DFT results

* Ta6CN2 (space group P-31m), P-31m order with 67% unlike pairs: rSCAN (remark: doubtful: it includes the strain energy of another functional's geometry) energy per atom referenced to the P312 atomic arrangement 21.60 meV/atom
* monoclinic Li3Cu4NbO8 (space group C2/m), +2.4% uniaxial strain parallel to [001]: PBEsol unit-cell parameter a 10.81 Å, lattice constant b 5.636 Å, cell parameter along the c axis 5.969 Å, D_calc 5.341 g/cm³, avg. NN distance r_NN 1.986 Å, minimum distance from O to its nearest neighbors 1.939 Å
* Hf2W5N7 (space group C2/m): r²SCAN average volume per atom 11 Å³ per atom
* rhombohedral Ga5AlN6 (space group R3), (0001) in-plane biaxial strain of -2.4%, no out-of-plane cell relaxation: r2SCAN+rVV10 m_e* 0.23 m0
* CsCl-type HfOs, biaxial ε_∥ = -1%, (111) plane: PBE lowest ω_opt(Γ) (< 0 if imaginary) 148.2 cm-1
* monoclinic Zn3As2S2Cl8 (space group C2/m): PET-MAD-S 1.6 (machine-learned potential) lowest ω_opt(Γ) (< 0 if imaginary) -116.9 cm-1
* monoclinic SiC (space group Cm): r²SCAN unit-cell parameter a 10.88 Å, lattice constant b 2.819 Å, cell parameter along the c axis 4.516 Å, D_calc 3.163 g/cm³, avg. NN distance r_NN 1.749 Å, angle between the a and c axes of the conventional cell 114.2 degrees [expt.: SiC (α (hexagonal), P63mc): density = 3.21 g/cm³]
* rhombohedral In2NSb (space group R3m), using the In2NAs cell parameters: PBEsol electronic density of states near the Fermi level (within about 0.2 eV) 0.317 states/eV per atom, Fermi velocity averaged over the Fermi surface 4.669 10⁵ m/s
* cubic Na3SbSe4, biaxial ε_∥ = +1%, (001) plane: MACE-MPA-0 (machine-learned potential) (remark: without LO-TO splitting) ω_max(Γ) 229 cm-1
* PdAuSn2 (space group P-3m1), +1% uniaxial strain along [0001]: LDA electronic density of states near the Fermi level (within about 0.2 eV) 0.338 states/eV per atom, Fermi velocity averaged over the Fermi surface 9.752 10⁵ m/s
* orthorhombic AlTaO4 (space group Cmmm): PBEsol formation energy -3.0 eV atom⁻¹
* tetragonal Na3CuO3 (space group P4_2/mnm), biaxial ε_∥ = -1.5%, (110) plane: PBEsol (remark: doubtful) m_e* 2.67 m0
* tetragonal TaO2Cl (space group P4/mmm): GW (G0W0@PBE) calculated minimum direct band gap 3.242 eV
* Zn3InGaO6 (space group R3m): PBE formation energy -1.6 eV atom⁻¹
* PbHgSe2 (space group Cm): mBJ m_h* (harmonic average over directions) 0.604 m0
* tetragonal MnFeNi6 (space group P4/mmm), +0.8% uniaxial strain parallel to [001]: PBE average transverse strain -0.279 %
* tetragonal Cu2HgSiSe4 (space group I-4), biaxial ε_∥ = -2.4%, (001) plane: PBE unit-cell parameter a 5.574 Å, cell parameter along the c axis 11.81 Å, D_calc 6.080 g/cm³, avg. NN distance r_NN 2.402 Å, minimum distance from Si to its nearest neighbors 2.336 Å, maximum first-shell bond length around silicon 2.336 Å [expt.: unstrained Cu2HgSiSe4 (wurtz-stannite, Pmn21): density = 6.248 g/cm³ (300 K, X-ray)]
* tetragonal RhNi2Cu2 (space group I4/mmm): PET-OMat-S (machine-learned potential) formation energy 0.1 eV atom⁻¹
* monoclinic ordered Ga0.25Al0.75P0.5As0.5 (space group Pm), biaxial ε_∥ = -1%, (001) plane: PBE average volume per atom 22 Å³ per atom
* gamma-Nb4N3 (space group I4/mmm): LDA electronic density of states near the Fermi level (within about 0.2 eV) 0.404 states/eV per atom
* orthorhombic ordered AlP0.25Sb0.75 (space group Pmm2), (001) in-plane biaxial strain of +2%, no out-of-plane cell relaxation: PBEsol strain energy 8.497 meV/atom, half-trace of the in-plane stress tensor (compression negative) 2.476 GPa
* TaNbC2 (space group P3m1): PET-MAD-S 1.6 (machine-learned potential) VRH shear modulus G 130.9 GPa, E_Hill 331.8 GPa, elastic tensor component C11 405.3 GPa, elastic tensor component C12 128.2 GPa, elastic tensor component C13 181.3 GPa, elastic tensor component C33 350.6 GPa
* trigonal NbMoS3Se (space group P3m1), under 1 GPa: r2SCAN+D3(BJ) calculated energy band gap 0.0 eV
* 2H-Si, biaxial ε_∥ = +3%, (0001) plane: EDIP (force field) strain energy 24.15 meV/atom, half-trace of the in-plane stress tensor (compression negative) 6.258 GPa
* rhombohedral Li16Nb2N8O (space group R-3), biaxial ε_∥ = -1.6%, (0001) plane: HSE06@PBE calculated energy band gap 4.6 eV
* monoclinic CoTiNi2Ge4 (space group Pm): PBEsol electronic density of states near the Fermi level (within about 0.2 eV) 0.581 states/eV per atom
* Ca2BiCl (space group P3m1): PET-MAD-S 1.6 (machine-learned potential) VRH shear modulus G 4.84 GPa, E_Hill 13.65 GPa, elastic tensor component C11 36.97 GPa, elastic tensor component C12 16.48 GPa, elastic tensor component C13 19.60 GPa, elastic tensor component C33 44.89 GPa
* CdZnSSe (space group Pmm2), +1.6% uniaxial strain along [001]: Stillinger-Weber (force field) (remark: without LO-TO splitting) ω_max(Γ) 429 cm-1
* CuPt-ordered InP0.5As0.5, (10-10) in-plane biaxial strain of +3%, no out-of-plane cell relaxation: PBEsol strain energy 19.87 meV/atom, half-trace of the in-plane stress tensor (compression negative) 3.742 GPa
* AlBP2 (space group P1), Cm order: PET-OMat-S (machine-learned potential) average volume per atom 16 Å³ per atom
* rhombohedral GaAl3As3Bi (space group R3m): LDA (remark: without LO-TO splitting) ω_max(Γ) 370 cm-1
* monoclinic WSTe (space group Cm), -2.4% strain along the [100] axis, no transverse cell relaxation: r2SCAN+D3(BJ) calculated energy band gap 0.9 eV